DFT results

## low-density amorphous InGaZnO4 (5.24 g/cm³), In atom (bonded to 5 O at 2.08 to 2.22 Å), non-defective cell, melt-quench realization 8
DFT (r2SCAN) results
remark: such values missed their lab check, which had only other elements; a learned potential made the glass
¹¹⁵In quadrupolar coupling constant C_Q: 156 MHz
asymmetry ηQ of the quadrupole coupling tensor: 0.20